Calculated properties

DFT-PBE gives Ga8P7As in F-43m a lattice constant a of 11.06 Å, a density of 4.166 g/cm³, a mean distance to the nearest neighbour of 2.388 Å, a shortest distance from Ga to its first shell of neighbours of 2.381 Å and a longest distance from Ga to its first shell of neighbours of 2.443 Å. DFT-PBE predicts that V3Hf2Ta3C8 in Pm (+2% biaxial strain in the (100) plane) has a theoretical band gap of 0.00 eV. DFT-PBE gives orthorhombic Sn$_3$HfO$_8$ in Cmmm, no. 65 a static dielectric constant of 15.0. r2SCAN+rVV10 predicts that tetragonal Pb$_2$CdZnO$_4$ in P4mm, no. 99 has a theoretical band gap of 1.37 eV. DFT-r2SCAN gives tetragonal strontium lanthanum aluminate in I4mm, no. 107 a volume of 12.7 Å³/atom. DFT (LDA) predicts that orthorhombic AlGaZnO$_4$ in Imma, no. 74 ((100)-plane biaxial strain: +1.5%) has an energy relative to the unstrained cell of 5.438 meV/atom and a mean in-plane stress, positive in tension of 5.968 GPa. PET-OMAD-S (machine-learned potential) predicts that TiSi3O8 in Cmmm has a volume of 8.5 Å³/atom. SevenNet-0+D3(BJ) (machine-learned potential) gives trigonal W$_2$S$_3$Se in P$\bar{3}$m1, no. 164 ((0001)-plane biaxial strain: +1.2%) (remark: without LO-TO splitting) a highest zone-center phonon frequency of 397 cm-1.